Within DFT (r2SCAN), praseodymium orthoniobate (PrNbO4) (C2/c, monoclinic) is found to have a rms displacement along one axis at 0 K (Pr) of 0.032 Å, a rms displacement along one axis at 0 K (Nb) of 0.034 Å and a rms displacement along one axis at 0 K (O) of 0.059 Å.

Within DFT (r2SCAN), Hf2TiNi2Rh2As4 (Pm) is found to have a rms displacement along one axis at 0 K (Hf) of 0.031 Å, a rms displacement along one axis at 0 K (Ti) of 0.043 Å, a rms displacement along one axis at 0 K (Ni) of 0.042 Å, a rms displacement along one axis at 0 K (Rh) of 0.037 Å and a rms displacement along one axis at 0 K (As) of 0.038 Å.

Within DFT (r2SCAN), Sr2Zr7O16 (R-3, rhombohedral) is found to have a rms displacement along one axis at 0 K (Sr) of 0.038 Å, a rms displacement along one axis at 0 K (Zr) of 0.032 Å and a rms displacement along one axis at 0 K (O) of 0.054 Å.

La2Ag2O2SeS (P4mm, tetragonal) was studied in DFT (r2SCAN), where its rms displacement along one axis at 0 K (Ag) equals 0.051 Å, its rms displacement along one axis at 0 K (La) equals 0.034 Å, its rms displacement along one axis at 0 K (O) equals 0.057 Å, its rms displacement along one axis at 0 K (Se) equals 0.044 Å and its rms displacement along one axis at 0 K (S) equals 0.056 Å.

Within r2SCAN+U, SrZnNi(PO4)2 (P-1) is found to have a rms displacement along one axis at 0 K (Sr) of 0.042 Å, a rms displacement along one axis at 0 K (Zn) of 0.044 Å, a rms displacement along one axis at 0 K (Ni) of 0.040 Å, a rms displacement along one axis at 0 K (P) of 0.040 Å and a rms displacement along one axis at 0 K (O) of 0.057 Å.

Within DFT (r2SCAN), NiB (Cmcm) is found to have a rms displacement along one axis at 0 K (Ni) of 0.039 Å and a rms displacement along one axis at 0 K (B) of 0.055 Å.

Within DFT (r2SCAN), Ba3MgSi2 (Ibam) is found to have a rms displacement along one axis at 0 K (Ba) of 0.045 Å, a rms displacement along one axis at 0 K (Mg) of 0.064 Å and a rms displacement along one axis at 0 K (Si) of 0.060 Å.

NaDyPd6O8 (Pm-3, cubic) was studied in DFT (r2SCAN), where its rms displacement along one axis at 0 K (Na) equals 0.068 Å, its rms displacement along one axis at 0 K (Dy) equals 0.032 Å, its rms displacement along one axis at 0 K (Pd) equals 0.031 Å and its rms displacement along one axis at 0 K (O) equals 0.053 Å.